DFT results

1. CdZn5S5Se (No. 156), biaxially strained by +1% in the (11-20) plane: GGA-PBE cell parameter a 3.951 Å, cell length c 19.59 Å, calculated density 4.294 g/cm3, mean NN distance 2.391 Å, minimum first-shell distance around Se 2.449 Å, longest Se–X distance (X = first-shell neighbor) 2.491 Å